| Crystal | Space group | Case | Functional | Remark | Result |
|---|---|---|---|---|---|
| Fe2NiO12P3 | R-3c | 600 K | r2SCAN+U | metallic, and in good metals electrons carry most of the heat; the lattice part leaves out scattering by electrons, so may be too high | lattice thermal conductivity 1.5 W/(m K); isotopically pure lattice thermal conductivity 1.5 W/(m K); lattice thermal conductivity in 100 nm grains 1.4 W/(m K); lattice thermal diffusivity 0.49 mm²/s; isochoric heat capacity 3.04 MJ/(m³ K); heat capacity weighted anharmonic linewidth percent of frequency 7.4 |
| Cr2S3 | P21/m | at 600 K | DFT (r2SCAN) | - | lattice thermal conductivity 5.9 W/(m K); isotopically pure lattice thermal conductivity 5.9 W/(m K); lattice thermal conductivity in 100 nm grains 4.3 W/(m K); lattice thermal diffusivity 2.6 mm²/s; isochoric heat capacity 2.28 MJ/(m³ K); heat capacity weighted anharmonic linewidth percent of frequency 1.7 |
| Sc2(TeO3)3 | P63/m | at 300 K | DFT (r2SCAN) | - | lattice thermal conductivity (a) 1.1 W/(m K); lattice thermal conductivity (b) 1.1 W/(m K); lattice thermal conductivity (c) 3.0 W/(m K) |
| ordered CdSnSb1.5P0.5 | C2 | 600 K | r2SCAN+rVV10 | - | lattice thermal conductivity 2.0 W/(m K); isotopically pure lattice thermal conductivity 2.0 W/(m K); lattice thermal conductivity in 100 nm grains 1.2 W/(m K); lattice thermal diffusivity 1.5 mm²/s; isochoric heat capacity 1.29 MJ/(m³ K); heat capacity weighted anharmonic linewidth percent of frequency 4.1 |
| Mg4VO5 | I4/m | at 300 K | r2SCAN+U | - | lattice thermal conductivity 33 W/(m K); isotopically pure lattice thermal conductivity 35 W/(m K); lattice thermal conductivity in 100 nm grains 18 W/(m K); lattice thermal diffusivity 10 mm²/s; isochoric heat capacity 3.27 MJ/(m³ K); heat capacity weighted anharmonic linewidth percent of frequency 0.67 |
| ordered Ba0.75Sr0.25S | Cmmm | 600 K | r2SCAN+rVV10 | - | lattice thermal conductivity 2.6 W/(m K); isotopically pure lattice thermal conductivity 2.6 W/(m K); lattice thermal conductivity in 100 nm grains 1.6 W/(m K); lattice thermal diffusivity 2.0 mm²/s; isochoric heat capacity 1.31 MJ/(m³ K); heat capacity weighted anharmonic linewidth percent of frequency 5.5 |
| SSeW | P-3m1 | 600 K | r2SCAN+rVV10 | - | lattice thermal conductivity 26 W/(m K); isotopically pure lattice thermal conductivity 27 W/(m K); lattice thermal conductivity in 100 nm grains 13 W/(m K); lattice thermal diffusivity 13 mm²/s; isochoric heat capacity 2.07 MJ/(m³ K); heat capacity weighted anharmonic linewidth percent of frequency 0.42 |
| MgO8P2SnSr | P-1 | 300 K | DFT (r2SCAN) | - | lattice thermal conductivity 1.2 W/(m K); isotopically pure lattice thermal conductivity 1.2 W/(m K); lattice thermal conductivity in 100 nm grains 1.1 W/(m K); lattice thermal diffusivity 0.63 mm²/s; isochoric heat capacity 1.95 MJ/(m³ K); heat capacity weighted anharmonic linewidth percent of frequency 4.1 |
| Ba2O7V2 | P-1 | 600 K | DFT (r2SCAN) | - | lattice thermal conductivity 0.78 W/(m K); isotopically pure lattice thermal conductivity 0.78 W/(m K); lattice thermal conductivity in 100 nm grains 0.75 W/(m K); lattice thermal diffusivity 0.34 mm²/s; isochoric heat capacity 2.31 MJ/(m³ K); heat capacity weighted anharmonic linewidth percent of frequency 7.6 |
| Mg3N3W | Cmcm | 300 K | DFT (r2SCAN) | - | lattice thermal conductivity 11 W/(m K); isotopically pure lattice thermal conductivity 12 W/(m K); lattice thermal conductivity in 100 nm grains 6.2 W/(m K); lattice thermal diffusivity 4.1 mm²/s; isochoric heat capacity 2.72 MJ/(m³ K); heat capacity weighted anharmonic linewidth percent of frequency 1.2 |
| ordered In0.25Ga1.75O3 | P-1 | 300 K | DFT (r2SCAN) | - | lattice thermal conductivity 11 W/(m K); isotopically pure lattice thermal conductivity 11 W/(m K); lattice thermal conductivity in 100 nm grains 5.7 W/(m K); lattice thermal diffusivity 3.8 mm²/s; isochoric heat capacity 2.81 MJ/(m³ K); heat capacity weighted anharmonic linewidth percent of frequency 1.4 |
| Ca2O8Se3 | P-1 | 300 K | DFT (r2SCAN) | - | lattice thermal conductivity (a) 1.7 W/(m K); lattice thermal conductivity (b) 1.1 W/(m K); lattice thermal conductivity (c) 1.5 W/(m K) |
| CoO6Sr2Ta | Fm-3m | 300 K | r2SCAN+U | - | lattice thermal conductivity 7.9 W/(m K); isotopically pure lattice thermal conductivity 8.0 W/(m K); lattice thermal conductivity in 100 nm grains 6.6 W/(m K); lattice thermal diffusivity 2.9 mm²/s; isochoric heat capacity 2.75 MJ/(m³ K); heat capacity weighted anharmonic linewidth percent of frequency 1.9 |
| LaNOSr | Pmma | 300 K | DFT (r2SCAN) | - | lattice thermal conductivity 11 W/(m K); isotopically pure lattice thermal conductivity 11 W/(m K); lattice thermal conductivity in 100 nm grains 6.0 W/(m K); lattice thermal diffusivity 6.0 mm²/s; isochoric heat capacity 1.77 MJ/(m³ K); heat capacity weighted anharmonic linewidth percent of frequency 2.6 |
| Cl4Ta | C2/m | 600 K | r2SCAN+rVV10 | - | lattice thermal conductivity 1.5 W/(m K); isotopically pure lattice thermal conductivity 1.5 W/(m K); lattice thermal conductivity in 100 nm grains 1.3 W/(m K); lattice thermal diffusivity 0.88 mm²/s; isochoric heat capacity 1.67 MJ/(m³ K); heat capacity weighted anharmonic linewidth percent of frequency 4.9 |
| Ga5Mn2 | P4/mbm | 600 K | DFT (r2SCAN) | metallic, and in good metals electrons carry most of the heat; by PBEsol, their part is 21 W/(m K) at 300 K; the lattice part leaves out scattering by electrons, so may be too high | lattice thermal conductivity 2.5 W/(m K); isotopically pure lattice thermal conductivity 2.5 W/(m K); lattice thermal conductivity in 100 nm grains 2.3 W/(m K); lattice thermal diffusivity 0.91 mm²/s; isochoric heat capacity 2.75 MJ/(m³ K); heat capacity weighted anharmonic linewidth percent of frequency 3.8 |